We ran GGA-PBEsol on B2NP [P-4m2] and found that its volume per atom is 8.6 Å^3/atom.
When SiGeO4 [I41md] (+1% uniaxial strain along [001]) is calculated with r²SCAN, the volume per atom is 8.6 Å^3/atom.